Crystal & Space group & Case & Functional & Remark & Result \\
\hline
interstitial Si near the interface of HfO2/SiO2 on Si(001) & - & 2.6 Å into the amorphous SiO2 from interface 1, the upper (001) face of Si against SiO2, bonded to 2 O at charge +2, bonded to 1 O + 2 Si at charge -2 & HSE06 & one site in one model; one charge is only metastable; includes a wider rearrangement of the stack; the defect moves or rebonds away from this site; this method missed its lab check & thermodynamic transition level ε(0/-1) relative to the Si valence band maximum 1.28 eV; E$_{CBM}$(Si) − ε(0/-1) -0.15 eV; (0/-1) charge transition level above the a-SiO$_{2}$ VBM 5.05 eV; separation between the amorphous SiO$_{2}$ conduction-band edge and the 0/-1 trap level, E$_{C}$ − E$_{t}$ 2.42 eV; (0/-1) charge transition level above the a-HfO$_{2}$ VBM 4.48 eV; separation between the amorphous HfO$_{2}$ conduction-band edge and the 0/-1 trap level, E$_{C}$ − E$_{t}$ 1.08 eV \\
theta-Al2O3 & C2/m & vacancy of Al, on the Al site with 4 O neighbours at a mean 1.77 Å, net spin 3 μB at charge +2 and 2 μB at charge +1 & HISS + one-dimensional multiphonon theory with HSE06 coupling & the same atoms are lower as another defect; the spin is unsure; the repulsion is overstated; such values missed their lab check badly, and real capture can be far faster & direct MPE hole capture cross section at 300 K (initial charge +1) 5.1e-23 cm² \\
a-In–Ga–Zn–O with cation ratio In:Ga:Zn = 2:3:1 & - & In atom (bonded to 5 O at 2.05 to 2.41 Å), pristine structure from quench run 4 & HSE06 on r2SCAN geometries & such values missed their lab check, which had only other elements; a learned potential made the glass; the sign means little, as η is near 1 & indium-115 quadrupolar coupling C_Q -275 MHz \\
V segregant at the Ti-terminated Cu(111)/TiN(111) coincidence interface & - & most stable site, solute coverage 1 atom per 0.66 nm², 4:3 coincidence cell, 30° rotation, TiN strained -2.4% and -2.4% & r²SCAN & an idealized interface, with no sites tried inside the TiN & minimum V-Ti distance from the solute 2.45 Å; minimum V-Cu distance from the solute 2.48 Å; net atomic charge of the V solute (Bader) 0.66 e; magnetic moment of the V solute (Hirshfeld) 1.79 μ_B; V$_{Voronoi}$ of the V solute 12.8 Å3 \\